According to GGA-PBEsol, thiospinel nickel cobalt sulfide has a D(E) averaged from about 0.4 eV below to about 0.4 eV above E$_{F}$ of 0.529 states/eV per atom.
According to BEEF-vdW, rhombohedral Pb$_{3}$Zn$_{4}$S$_{3}$Te$_{4}$ [R3m, No. 160] has a D(E) averaged from about 0.4 eV below to about 0.4 eV above E$_{F}$ of 0.162 states/eV per atom.
According to N12, trigonal Ge$_{5}$S$_{3}$Se$_{6}$Te [P3m1, No. 156] has a D(E) averaged from about 0.4 eV below to about 0.4 eV above E$_{F}$ of 0.337 states/eV per atom.
According to GGA-PBEsol, trigonal CsRbCu$_{2}$SbP [P$\bar{3}$m1, No. 164] has a D(E) averaged from about 0.4 eV below to about 0.4 eV above E$_{F}$ of 0.660 states/eV per atom.
At the HSE06 level, orthorhombic HfVNi$_{4}$ [Pmmn, No. 59] shows a D(E) averaged from about 0.4 eV below to about 0.4 eV above E$_{F}$ of 0.357 states/eV per atom.
According to GGA-PBEsol, Ti5Ir7 [P-3m1] (on the lattice of Ti5Co7) has a D(E) averaged from about 0.4 eV below to about 0.4 eV above E$_{F}$ of 0.859 states/eV per atom.
At the GAM level, BaVO2H [P4/mmm] (on the lattice of SrVO2H) shows a D(E) averaged from about 0.4 eV below to about 0.4 eV above E$_{F}$ of 0.508 states/eV per atom and a maximum atom-resolved spin moment of 1.644 μB.
At the LDA level, hexagonal UPt$_{4}$B [P6/mmm, No. 191] (+1.5% (11$\bar{2}$0) biaxial strain, out-of-plane dimension fixed) shows a D(E) averaged from about 0.4 eV below to about 0.4 eV above E$_{F}$ of 1.543 states/eV per atom, a spin polarization near the Fermi level of 75.53 %, a maximum atom-resolved spin moment of 2.027 μB and a mean in-plane stress σ$_{∥}$ (positive = tensile) of 7.914 GPa.